DFT results

Within GGA-PBEsol, the band of the symmetric Hf-O stretch of OH bonded to Hf (mixed with the motion of the slab's own bonds; one mode per cell) at the reacting site before the step O-H* + O-Hf(OH)3* → (O)2Hf(OH)2* + H2O (earlier: HfCl4 binds at O-H and loses Cl as HCl, then H2O replaces the grafted group's Cl with OH, releasing HCl (three times)) on amorphous SiO$_{2}$ with 4.1 OH/nm² (1.5 nm² cell) (remark: not checked against measurements; one small patch, and a learned potential made the glass; less sure, as it couples to atoms that were held) is found to have an absolute IR intensity A per cell (E-field perpendicular to the surface) of 11 km/mol. The band of the antisymmetric C-H stretch of CH3 bonded to Si (2 modes per cell) at the reacting site after the step SiH3CH3(g) → SiH3* + CH3* (at the two atoms of one dimer (bare Si and bare Ge)) on otherwise H-terminated Si(001)-2×1 (2.4 nm² cell) was studied in GGA-PBEsol (remark: not checked against measurements; the product may have lower forms), where its absolute IR intensity A per cell (E-field perpendicular to the surface) equals 0.0 km/mol.